Simulation summary

Crystal  Symmetry  System  Theory  Remark  Result
KSc4ZrOsIr3Au2  P4mm  -  DFT (PBEsol)  -  theoretical VBM–CBM gap 0.00 eV
KW3Te3  R-3  (10-11) surface  r2SCAN meta-GGA  on (10−11), next to K and W  dissociation barrier of adsorbed H2 (r2SCAN) 0.28 eV; r2SCAN dissociative adsorption energy of H2 (adjacent fragments) -1.10 eV; r²SCAN transition state energy for dissociative chemisorption of H2 -0.11 eV
Sc23TaTe12S24  Pmm2, no. 25  -  HSEsol  -  theoretical VBM–CBM gap 0.51 eV
Zr4SnB2N2 (10-13) surface  P-6m2, no. 187  -  r2SCAN meta-GGA  -  surface formation energy 1.73 J/m^2
Ni3RhPt2  P2/m, no. 10  -  r2SCAN meta-GGA  -  cell volume per atom 12.9 Å³ per atom
Zr6Ni7Ga16  Fm-3m  -  r2SCAN meta-GGA  -  ΔH_f -0.51 eV per atom
NaNiP  P4/nmm, no. 129  -  r2SCAN meta-GGA  -  net magnetic moment μ 0.00 μB per atom
inverse perovskite La3InO (221) surface  -  -  r²SCAN+rVV10  -  surface formation energy 1.23 J/m^2
Mg6Hf9N16 (111) surface  P-42m, no. 111  -  r2SCAN meta-GGA  -  surface formation energy 1.68 J/m^2
TlGa3(BO3)4  P2/c  -  r²SCAN+rVV10  -  cell volume per atom 9.2 Å³ per atom
MgAl4As4Te (100) surface  Cmc21, no. 36  -  r²SCAN+rVV10  -  surface formation energy 0.73 J/m^2
Sr2Ca4Mn5TiO18  P-3  -  r²SCAN+U  -  bulk elastic modulus 192 GPa
dinickel germanide  P4/nmm, no. 129  -  revTPSS  -  cell volume per atom 11.9 Å³ per atom
CaPd2Ga2 (105) surface  I4/mmm, no. 139  -  DFT (PBEsol)  -  vacuum work function 3.63 eV
Re3Ir  P63/mmc, no. 194  -  r2SCAN meta-GGA  -  cell volume per atom 14.5 Å³ per atom
BeInAl2AsSe4  P1, no. 1  -  r2SCAN meta-GGA  -  density 4.36 g cm⁻³; energy above the convex hull of competing phases 37 meV per atom; energy of cohesion 3.75 eV per atom
TiAu12 (310) surface  Im-3, no. 204  -  r2SCAN meta-GGA  -  vacuum work function 5.11 eV
WMo2Te6  Cm, no. 8  -  r²SCAN+rVV10  -  bulk elastic modulus 39 GPa
zirconium diphosphide (101) surface  I4/mcm, no. 140  -  r2SCAN meta-GGA  -  surface formation energy 1.48 J/m^2
BeAlPTe  R3m, no. 160  Si substitutional on P (SiP)  r²SCAN, against HSE06's band edges  -  Si acceptor level above the valence band maximum 0.70 eV; deepest defect level measured from the nearest band edge 0.70 eV
Ba16LaCu7TaTe7O48  Cmmm, no. 65  -  r²SCAN+U  -  density 6.85 g cm⁻³; energy above the convex hull of competing phases 28 meV per atom
GaSbO3  R-3, no. 148  -  r2SCAN meta-GGA  -  rigidity modulus 22 GPa; Young's modulus (Y) 54 GPa
Li4MoFe8  I4/m, no. 87  -  r²SCAN, with faces that a learned potential relaxed and DFT didn't  -  nanoparticle formation energy ΔE_f at a size of 5 nm, using slab models relaxed only with a machine-learned interatomic potential 0.414 eV per atom
Fe6Ga2N  Fm-3m, no. 225  -  r2SCAN meta-GGA  -  theoretical VBM–CBM gap 0.00 eV